Computed values

GGA-PBE run on W2SSe3, sheet finished: mean nearest-neighbor separation = 2.525 angstrom, thickness excluding van der Waals radii = 3.842 angstrom, unit cell dimension a = 3.280 angstrom, b-axis length = 11.71 angstrom, mean W-site bond distance (CN = 6) = 2.553 angstrom
GGA-PBEsol run on PbO, isolated sheet, uniaxial strain ε_xx = +0.5%, x ∥ shortest lattice vector finished: mean nearest-neighbor separation = 2.316 angstrom, thickness excluding van der Waals radii = 2.397 angstrom, minimum first-shell distance around Pb = 2.316 angstrom, distance from lead to the furthest atom in its first coordination sphere = 2.321 angstrom, in-plane transverse strain = -0.509 %
GGA-PBE run on monoclinic Ca₂HfRuO₆ (space group C2/m), in the unit cell of Sr₂HfRuO₆ finished: mean nearest-neighbor separation = 2.127 angstrom, mean Ca-site bond distance (CN = 12) = 2.874 angstrom
r²SCAN run on SnCdSe₂, isolated sheet finished: mean nearest-neighbor separation = 2.629 angstrom, thickness excluding van der Waals radii = 3.374 angstrom, unit cell dimension a = 4.027 angstrom, b-axis length = 11.20 angstrom, mean Cd-site bond distance (CN = 3) = 2.698 angstrom
GGA-PBE run on rhombohedral CdZnSn₂O₆ (space group R3), +1% (0001) biaxial strain, out-of-plane dimension fixed finished: mean nearest-neighbor separation = 2.098 angstrom, minimum first-shell distance around Cd = 2.247 angstrom, distance from cadmium to the furthest atom in its first coordination sphere = 2.524 angstrom
GGA-PBE run on Sn₂VSe₆, isolated sheet, isotropic in-plane strain of +1.5% finished: mean nearest-neighbor separation = 2.610 angstrom, thickness excluding van der Waals radii = 3.254 angstrom, minimum first-shell distance around Se = 2.502 angstrom, distance from selenium to the furthest atom in its first coordination sphere = 2.805 angstrom
GGA-PBE run on AlLuO3 (space group P3m1), on the lattice of ScLuO3 finished: mean nearest-neighbor separation = 1.991 angstrom, mean Al-site bond distance (CN = 4) = 1.956 angstrom
GGA-PBEsol run on rhombohedral SnCdTe₂ (space group R3̄m), in the unit cell of PbCdTe₂ finished: mean nearest-neighbor separation = 3.085 angstrom, mean Sn-site bond distance (CN = 6) = 3.162 angstrom
r²SCAN run on monoclinic Pd₂Au₃Ag (space group C2/m), +1% (001) biaxial strain, out-of-plane dimension fixed finished: mean nearest-neighbor separation = 2.854 angstrom, minimum first-shell distance around Au = 2.851 angstrom, distance from gold to the furthest atom in its first coordination sphere = 2.949 angstrom
GGA-PBE run on rhombohedral Ba₂LaTaO₆ (space group R3̄), [0001] axis strained by -2.25%, remaining dimensions unchanged finished: mean nearest-neighbor separation = 2.194 angstrom, minimum first-shell distance around O = 2.013 angstrom, distance from oxygen to the furthest atom in its first coordination sphere = 2.013 angstrom
LDA run on tetragonal NbRu₂Al (space group P4/mmm), +6.75% shear, axes [110] and [001] finished: mean nearest-neighbor separation = 2.543 angstrom, minimum first-shell distance around Al = 2.532 angstrom, distance from aluminum to the furthest atom in its first coordination sphere = 2.696 angstrom
PBE+D3(BJ) run on trigonal In₂AlGaSSe₃ (space group P3m1), [11̄00] axis strained by +1.6%, remaining dimensions unchanged finished: mean nearest-neighbor separation = 2.541 angstrom, minimum first-shell distance around Se = 2.486 angstrom, distance from selenium to the furthest atom in its first coordination sphere = 2.630 angstrom
GGA-PBE run on NiCu3 (space group R-3m), +1% biaxial strain in the (0001) plane, other dimensions held finished: mean nearest-neighbor separation = 2.536 angstrom, minimum first-shell distance around Cu = 2.528 angstrom, distance from copper to the furthest atom in its first coordination sphere = 2.577 angstrom
r²SCAN run on monoclinic TlAg₃Se₂ (space group C2/m), -2.4% (001) biaxial strain, out-of-plane dimension fixed finished: mean nearest-neighbor separation = 2.734 angstrom, minimum first-shell distance around Se = 2.584 angstrom, distance from selenium to the furthest atom in its first coordination sphere = 2.784 angstrom
r²SCAN run on CoNiAl (space group F-43m), on the lattice of CoCuAl finished: mean nearest-neighbor separation = 2.399 angstrom, mean Ni-site bond distance (CN = 8) = 2.399 angstrom
rev-vdW-DF2 run on monoclinic ordered Sn₀.₅Ge₀.₅S (space group P2₁/m), in the unit cell of SnGeSe₂ finished: mean nearest-neighbor separation = 2.521 angstrom, mean S-site bond distance (CN = 3) = 2.603 angstrom